First-principles data

With PBEsol on HSE06 geometries, we obtain for Y on Al's site next to a vacancy of Al in wurtzite AlN (space group P63mc) (charge -1, spin 1, about Cs symmetry) a net spin on all the Al atoms of 0.05 electrons, a net spin on all the N atoms of 1.94 electrons and a net spin on all the Y atoms of 0.01 electrons.
Calculations on C on O's site next to La on Al's site in alpha-Al2O3 (space group R-3c) (charge +1, spin 1/2, about C1 symmetry) with DD-PBE0 on HSE06 geometries (remark: this charge is never the stable one) yield a net spin on all the Al atoms of 0.11 electrons, a net spin on all the C atoms of 0.61 electrons, a net spin on all the La atoms of 0.01 electrons and a net spin on all the O atoms of 0.27 electrons.